First-principles data

Calculations on ScCrF6 in Fm-3m with PET-OMat corrected by r²SCAN, by classical dynamics yield a mean coefficient of linear thermal expansion between 300 and 800 K of 23.1 10⁻⁶/K.